1. α-cristobalite SiO<sub>2</sub>(101) surface with 2.4 OSi(CH3)3 and 2.4 OH groups per nm², O atom (in a molecule with no bond to the surface; bonded to 2 H; accepting an H bond from O, donating 2 H bonds to O) of intact adsorbed H2O, 0.61 nm⁻² coverage: r2SCAN ΔSCF on r2SCAN+rVV10 geometries (remark: its lab check passed, but had no case like this; one of several forms of this termination) O 1s core-level binding energy (CLBE, from the surface's pre-adsorption vacuum level, aligned to one measured peak) 537.71 eV, O 1s CLS relative to the substrate component 0.45 eV, O 1s BE shift from the substrate line (initial-state part only) -0.26 eV, final-state (screening) contribution to the O 1s binding energy shift from the substrate line 0.71 eV
2. wurtzite Al<sub>0.67</sub>Sc<sub>0.33</sub>N(0001) film sandwiched between two Mo(110) electrodes under short-circuit boundary conditions, 8 cation planes thick, ordered alloy with zigzag chains of the rarer cation, bcc Mo strained to fit the film, single domain, with 1/3 O added for each outermost cation at its top interface, polarized toward the top interface: PBEsol with a finer k-mesh on r2SCAN+rVV10 geometries (remark: not checked against measurements; an interface reacted; includes any change in the interface's reconstruction) uncorrected reaction energy for adding oxygen to the stoichiometric interface from O<sub>2</sub> at 0 K -4.31 eV per O added
3. clean Ta(110) surface, surface Ta atom (bonded to 10 Ta, and to Cl of the adsorbate; level with the adsorbate-free surface's top heavy atom; one of 5 alike) beside the adsorbed product of the step WCl5 → WCl4* + Cl*, 0.81 nm⁻² coverage: RPBE ΔSCF on r2SCAN+rVV10 geometries (remark: its lab check passed, but had no case like this; the product may have lower forms) Ta 4f7/2 core-level binding energy relative to E<sub>F</sub> (calibrated against one experimental peak) 21.96 eV, Ta 4f7/2 CLS relative to the substrate component 0.40 eV
4. HfO<sub>2</sub>(-111) in its monoclinic phase, terminated by 2.3 terminal and 2.3 bridging OH per square nanometre, with OH then replaced by F at a density of 3.1 per square nanometre, recoil ejection of F from the surface, primary knock-on atom F, 0.81 Å deeper than the outermost atom, 2 F–Hf bonds to the slab, directed along the normal toward vacuum, 1.31 nm² cell, 0 K: PBEsol on r2SCAN geometries (remark: not checked against measurements) energy cost of removing a neutral fluorine atom with all atomic positions fixed 7.23 eV
5. decomposition CH<sub>3</sub>OH* → CH<sub>3</sub>* + OH* at 1.3 (Cp) nm⁻² precoverage on Ru(0001), surface cell area 1.59 nm²: harmonic transition-state theory on r2SCAN+rVV10//rev-vdW-DF2 (remark: the same calculation in rev-vdW-DF2 missed its lab check on clean surfaces' barriers; a structure isn't fully relaxed; a lower path, on which other bonds change too, may exist) log10 of the forward rate coefficient in s⁻¹ at 200 °C 0.5, log10 of the forward rate coefficient in s⁻¹ at 300 °C 3.0, log10 of the forward rate coefficient in s⁻¹ at 400 °C 4.7, log10 of the reverse rate constant in s⁻¹ at 300 °C, per site at unit coverages -7.3, common logarithm of the reaction probability per surface collision from the gas phase at 300 °C, layer blocking not included -6.3
6. bare (110) surface of rutile GeO<sub>2</sub>, etch step *OH + *OH → *O + H2O(g) (H2O forming from OH and a neighbouring OH; once the site has reacted with 2 HF), 1.07 nm² surface cell: rev-vdW-DF2//r2SCAN+rVV10 (remark: not checked against measurements; a better way to the gas may need less; sensitive to the slab's thickness; the initial surface may have a lower form) ΔE<sub>overall</sub> (maximum of later-state minus earlier-state energy, incl. desorption) 3.02 eV
7. amorphous-phase SnO<sub>2</sub>, reaction Sn-O + H2O → Sn-OH + H-O of one molecule with one Sn-O bond, attack on the Sn of an SnO5 unit at one 1.93 Å bond chosen for a low saddle point, leaving O shared by 2 Sn with a bridging angle of 128°: PBE0-D3(BJ) on r2SCAN+rVV10 geometries (remark: barely checked against measurements; a learned potential made the glass; probably about 0.2 eV too low, to judge by coupled cluster on molecules; the search is unsure in glasses with a metal; the attacked bond doesn't fully break) barrier height ΔE‡ relative to the infinitely separated molecule and glass -0.52 eV
8. hydroxyl-covered wurtzite-type ZnO(0001) bearing 5.6 bridge-bonded OH groups per square nanometer, surface O atom (bonded to 2 H and Zn; donating 3 H bonds to O; 0.5 Å above the adsorbate-free surface's top heavy atom) beside reacted H2O2 (split into HO2 (on Zn) and H (on O)), 0.92 nm⁻² coverage: r2SCAN ΔSCF on r2SCAN+rVV10 geometries (remark: the slab has an unscreened polarization field; other products may be lower) final-state (screening) contribution to the O 1s binding energy shift from the substrate line 1.80 eV
9. interstitial oxygen near the interface between amorphous Al<sub>2</sub>O<sub>3</sub> and the underlying amorphous InGaZn<sub>4</sub>O<sub>7</sub>, host a-Al<sub>2</sub>O<sub>3</sub>, depth from interface 1: 4.4 Å, bonded neighbors: 3 Al at q = +2, 4 Al at q = -2: TASK (remark: one site in one model; shallow levels aren't counted; the defect moves or rebonds away from this site) stable charge state at the a-InGaZn<sub>4</sub>O<sub>7</sub> VBM 0.00 e, stable charge state with the Fermi level at the conduction band minimum of a-InGaZn<sub>4</sub>O<sub>7</sub> -2 e
10. bromine-doped 2H-MoSe<sub>2</sub> (P63/mmc) at a doping level of 3.2×10²⁰ atoms/cm³ (1% Se-site substitution), bulk layered host at its undoped r2SCAN+rVV10 lattice constants, regularly spaced neutral dopants, without spin-orbit effects: r2SCAN on r2SCAN+rVV10 geometries (remark: not checked against measurements) fraction of spectral weight remaining in the unfolded band at the Fermi surface (FS) 78 %, Br character of the band at the Fermi surface 1.1 %, percentage contribution of the replaced atom to the undoped band at the Fermi level 0.2 %
11. interstitially incorporated Mg in amorphous ZrO<sub>2</sub>, in charge state +2, mean value across supercells: HSE06 on r2SCAN geometries (remark: not checked against measurements; a learned potential made the glass) effective migration barrier over 10 Å, measured from the lowest site 3.09 eV
12. interstitially incorporated W in amorphous Zr<sub>2</sub>Al<sub>2</sub>O<sub>7</sub>, net charge +2, Fermi energy at midgap, cell average over ground-state sites: r²SCAN (remark: not checked against measurements; a learned potential made the glass) formation energy in the W-rich limit (bulk W reference) 2.52 eV, insertion energy relative to an isolated W atom -5.40 eV
13. reaction N<sub>2</sub>H<sub>4</sub>* + F* → NH<sub>2</sub>NH* + HF* on the Pt(111) surface: r2SCAN+rVV10//rev-vdW-DF2 (remark: the same calculation in rev-vdW-DF2 missed its lab check; a lower minimum lies just before the saddle; the top lies below the separated reactants or products) activation energy relative to the separately adsorbed reactants -0.50 eV
14. amorphous phase of In-Ga-Zn-O with 3:1:1 cation stoichiometry, O atom (bonded to 3 In; 3.69 Å from the defect) at an O vacancy holding one H (charge +1; as H on metal; the missing O was bonded to 3 In and 1 Zn; nearest metals In at 2.1 Å, In at 2.2 Å, Zn at 2.2 Å, In at 2.4 Å and Ga at 2.9 Å): r²SCAN (remark: such values missed their lab check; a learned potential made the glass) ¹⁷O quadrupole coupling constant (C_Q) 2.81 MHz, asymmetry η<sub>Q</sub> of the quadrupole coupling tensor 0.40
15. gas-phase ligand exchange Co(tmeda)Cl2 + SiH2I2 → Co(tmeda)ClI + SiH2ClI, tmeda: tetramethylethylenediamine: transition-state theory with Eckart tunneling on PBE0-D3(BJ)//ωB97X-D3(BJ) (remark: not checked against measurements) log10 of the bimolecular rate constant in cm³/(molecule·s) at 100 °C (high-pressure limit) -22.1, log10 of the bimolecular rate constant in cm³/(molecule·s) at 200 °C (high-pressure limit) -20.9, log10 of the bimolecular rate constant in cm³/(molecule·s) at 300 °C (high-pressure limit) -20.1, log10 of the bimolecular rate constant in cm³/(molecule·s) at 400 °C (high-pressure limit) -19.5
16. shorted FeCAP made of (001)-oriented Pca21 Hf<sub>0.5</sub>Zr<sub>0.5</sub>O<sub>2</sub> and (111)-oriented, tantalum-terminated TaN electrodes, 8 cation planes thick, ordered alloy, rock-salt TaN strained to fit the film, abrupt single-domain model, polarization counted from cubic fluorite, with 1/2 O removed and 1/2 F added for each outermost cation at its top interface, polarized toward the top interface: r2SCAN+rVV10 (remark: not checked against measurements; an electrode reconstructed) P<sub>z</sub>(mid-film structure) − P<sub>z</sub>(cubic fluorite) at zero field 61.4 μC cm⁻², electric flux density at the center of the film 63.3 μC cm⁻², out-of-plane strain ε<sub>zz</sub> in the middle of the film (vs. bulk at the same in-plane lattice constants) -0.4 %
17. amorphous-phase InGaZnO<sub>4</sub>, one N2 molecule, deepest energy well in a single cell, centered 1.2 Å from the closest atom of the undisturbed matrix, with a closest contact of 2.57 Å between N and O: rev-vdW-DF2 on r2SCAN+rVV10 geometries (remark: not checked against measurements; a learned potential made the glass; bonds of the glass change) insertion energy (from the gas phase, negative when bound) 1.33 eV
18. alpha-Ge, Ta substitutional (Ta<sub>Ge</sub>): r²SCAN net atomic charge of Ta from Bader analysis, defect charge state 0 1.09 e
19. Ir (space group Fm-3m, no. 225), step running along the [1-10] direction on the (110) facet, no reconstruction, monolayer-high: LDA on rescaled PBEsol geometries (remark: the same calculation in r2SCAN+rVV10 missed its lab check; not converged with the slab's thickness or the k-mesh; the unreconstructed terrace may be unstable against steps) E<sub>step</sub> per unit length (extrapolated to L → ∞ from terrace widths L = 5.8–13.4 Å) -45.3 meV/Å
20. reaction Co(tmeda)Cl2* → Co(CH3N(CH3)CH2CHN(CH3)CH3)Cl2* + H* on Si-terminated CoSi2(111) precovered with 6.1 Co per nm², 1.49 nm² cell, tmeda: tetramethylethylenediamine: optB88-vdW//rev-vdW-DF2 (remark: the same calculation in rev-vdW-DF2 missed its lab check on clean surfaces' barriers; an adsorbed state may be short-lived; the barrier may be too high, as the path starts above the reactants' lowest state) energy barrier for the surface reaction from the adsorbed initial state 1.35 eV
21. amorphous GaZnO_x (Ga/Zn = 1/1), Ga atom (bonded to 4 O; 3.56 Å from the defect) at an O vacancy (charge +2; the missing O was bonded to 2 Ga and 1 Zn; nearest metals Zn at 2.5 Å, Ga at 2.9 Å, Ga at 2.9 Å, Zn at 2.9 Å and Ga at 3.1 Å): r²SCAN (remark: not checked against measurements; a learned potential made the glass; includes a lasting rearrangement of the glass; without the cell's charged background, about 0.2 eV higher per unit of positive charge; with the core hole its sign may differ) initial-state gallium 1s core-electron binding energy minus its mean value in the film without defects 0.69 eV, ΔE<sub>B</sub>(Ga 1s, initial state) with respect to the same site in the defect-free cell 0.00 eV
22. (30-34) twin interface in WC-type TaN: r2SCAN + Landauer transport (remark: this method missed its lab check on pure metals' clean boundaries; a lower structure may exist; sensitive to the cell, as the crystal has few channels) specific resistance 117 fΩ m², electron reflection coefficient R (mean) 77.1 %, specific Landauer conductance (per unit area) 0.006611 ×10¹⁵ S/m²
23. GaAl<sub>3</sub>P<sub>4</sub> (space group P-43m, no. 215), interstitial N atom (N<sub>i</sub>), atomically ordered alloy: r²SCAN (remark: the spin is unsure; a lower state may be missing) no. of unpaired e⁻ (charge +2) 1, no. of unpaired e⁻ (charge 0) 1, no. of unpaired e⁻ (charge -1) 0.0, local magnetic moment on the N atom in charge state +2, within its PAW sphere 0.26 μB, local magnetic moment on the N atom in charge state 0, within its PAW sphere 0.09 μB
24. reaction H2* + O* → OH* + H* on Si-terminated Mo3Si(110) precovered with 14.8 Si per nm², surface cell area 1.35 nm²: RPBE//rev-vdW-DF2 (remark: the layer has a lower arrangement that the search missed; the barrier may be too high, as the path starts above the reactants' lowest state; the surface itself rearranges; a lower path, on which other bonds change too, may exist; it binds differently on the clean surface) transition-state destabilization relative to the clean surface, both energies referenced to the gas (positive = less stable) 0.81 eV